Calculated properties

| formula | space group | system | functional | remark | result |
|---|---|---|---|---|---|
| cubic GaFeMn6O2 | Fm-3m | - | HSE06 | - | theoretical band gap 0.00 eV |
| tetragonal MnPd | P4/mmm | - | PBEsol+SOC | - | magnetic moment 0.00 μB per atom |
| tetragonal CdBa4O5 | I4/m | - | r2SCAN | - | volume 19.5 Å³ per atom |
| rhombohedral Nb4HfC5 | R-3m | - | vdW-DF3-opt2 | - | volume 11.4 Å³ per atom |
| trigonal CsGeSbI6 | P-31m | - | PET-OMAD-S+D3(BJ) (machine-learned potential) | - | volume 40.7 Å³ per atom |
| monoclinic C7H8N4Te | P21 | -3% biaxial (010) strain at constant perpendicular cell length | rVV10 | doubtful: the cell isn't fully relaxed | hole mass (harmonic mean over directions) 3.471 m_e; energy relative to the unstrained cell 2.231 meV/atom; mean in-plane stress, positive in tension -1.333 GPa |
| CuTiO3 | P-1 | - | PBEsol+DMFT | - | largest lasting moment of a d shell in the paramagnet 0.833 μB; largest instantaneous moment of a d shell 0.937 μB |
| Y2TaCo2 | Immm | +3% biaxial strain in the (001) plane | SOGGA | - | volume 19.0 Å³ per atom |
| hexagonal Cu2Pt3Ba | P6/mmm | -1.2% [0001] uniaxial strain | r2SCAN | - | lattice constant a 5.538 Å; lattice constant c 4.055 Å; density 13.10 g/cm³; mean distance to the nearest neighbour 2.685 Å; shortest distance from Ba to its first shell of neighbours 3.198 Å; longest distance from Ba to its first shell of neighbours 3.432 Å |
| orthorhombic AlHf7C2N2 | Pmm2 | +3% equibiaxial strain in (001) | PBEsol | - | volume 15.6 Å³ per atom |
| rhombohedral RhAuO2 | R-3m | +5.4% shear deformation between [1-100] and [0001] | TASK | - | onset of strong absorption (10 per μm) 1.651 eV; reflectance at 589 nm 39.22 %; refractive index at 589 nm 3.665; extinction coefficient at 589 nm 1.536; refractive index at 193 nm 1.697; extinction coefficient at 193 nm 1.185 |
| monoclinic PtPd2Y3Li3Si3 | Cc | - | LDA | doubtful: it includes the strain energy of another functional's geometry | energy relative to the Imm2 order 0.021 meV/atom |
| Hf3MoC2N2 | R-3m | - | PET-OMat-S (machine-learned potential) | without LO-TO splitting | highest zone-center phonon 648 cm⁻¹ |
| tetragonal NiMnSi4 | P4/mmm | - | r2SCAN+SOC | - | density of states within about 0.2 eV of the Fermi level 0.432 states/eV per atom |
| trigonal Mg6SeS2Te3 | P31m | -0.5% equibiaxial strain in (0001) | PBEsol | - | energy relative to the unstrained cell 0.316 meV/atom; mean in-plane stress, positive in tension -0.347 GPa |
| tetragonal ZnCe3N | P4/mmm | - | PBEsol | - | formation energy -0.67 eV per atom |
| KNa2AgO2 | I4/mmm | - | MACE-MPA-0 (machine-learned potential) | - | shear modulus (Hill average) 9.17 GPa; Young's modulus (Hill average) 25.14 GPa; elastic constant C11 52.51 GPa; elastic constant C12 17.50 GPa; elastic constant C13 24.66 GPa; elastic constant C33 55.04 GPa |
| Ag2FeCuP2O8 | P-4 | -1.5% uniaxial strain along [001] | HSE06 | doubtful: it relaxed to a cell whose proportions differ from the given one's by over 8% | magnetic moment 0.36 μB per atom |
| Pb3ZrTi2O9 | Cmmm | at 6 GPa | WC | - | volume 12.5 Å³ per atom |
| orthorhombic InMoO4 | Cmmm | - | r2SCAN | - | lattice constant a 6.659 Å; lattice constant b 6.790 Å; lattice constant c 3.208 Å; density 6.292 g/cm³; mean distance to the nearest neighbour 1.980 Å |
| tetragonal ordered In2.5Ga0.5Te4 | I-4 | at a pressure of 1.5 GPa | r2SCAN | - | volume 31.7 Å³ per atom |
| orthorhombic Sc5AsTe4 | Immm | - | PBEsol | - | bulk modulus 73 GPa |
| NaAlSe2 | I-42d | - | LDA | - | electron effective mass 0.21 electron masses |
| rhombohedral ordered In0.6Al0.4P | R-3m | - | vdW-DF-cx | - | density of states within about 0.2 eV of the Fermi level 0.467 states/eV per atom |
| tetragonal Bi2GdO4Cl | P4/mmm | - | AM05+U | - | magnetic moment 0.88 μB per atom |
| ZrTi2PtSi4 | Pm | +1.6% biaxial strain in the (001) plane | PBEsol | - | volume 15.4 Å³ per atom |
| monoclinic Ge4Si5C3 | Pm | at a pressure of 12 GPa | HSE06 | - | volume 14.5 Å³ per atom |
| Sr3Zn4Si2 | C2/m | - | optB88-vdW | - | theoretical band gap 0.00 eV |
| rhombohedral AuFe | R-3m | ferromagnetic (0001) sheets with alternating magnetization | r2SCAN | - | volume 15.3 Å³ per atom |
| Cd3ZnS4 | R-3m | - | PBEsol | - | volume 18.7 Å³ per atom |
| monoclinic BaSbSe2F | P21/c | - | rVV10 | - | electron effective mass 0.41 electron masses |
| rhombohedral TiMgCl6 | R-3 | - | vdW-DF3-opt1 | - | volume 21.6 Å³ per atom |